Computed values

With r2SCAN+rVV10, we obtain for a free-standing Hf0.5Zr0.5O2 slab (parent phase: polar orthorhombic Pca21, orientation: (010), cation layers: 6) (polar c axis, layer-by-layer Hf/Zr ordering, 1 adsorbed HF per face per 27 Å² surface unit cell) (remark: not checked against measurements; sensitive to the arrangement of H; the k-mesh can miss a band edge) an ionisation energy (mean of both faces) of 8.21 eV, an electron affinity (mean of both faces) of 3.75 eV and a calculated band gap (counting any surface states) of 4.5 eV.
Calculations on a free-standing (110) film of 6 cation layers cut from tetragonal (P42/nmc) HfO2 (indexed on a 3.6 × 3.6 × 5.2 Å cell, at -3% biaxial strain, bare) with HSE06 on r2SCAN+rVV10 geometries (remark: this method missed its lab check; it may have no barrier to the lower form; only metastable; the k-mesh can miss a band edge) yield an ionisation energy (from the bulk band edge, mean of both faces) of 9.19 eV.
With r2SCAN+rVV10, we obtain for a freestanding (100)-oriented tetragonal ZrO2 (P42/nmc) thin film with a thickness of 8 cation layers (Miller indices referred to a 3.6 × 3.6 × 5.2 Å cell, 1 HF adsorbed per 37 Å² surface cell on each side) (remark: not checked against measurements; sensitive to the arrangement of H; the k-mesh can miss a band edge) an ionisation energy (mean of both faces) of 7.60 eV, an electron affinity (mean of both faces) of 3.05 eV and a calculated band gap (counting any surface states) of 4.5 eV.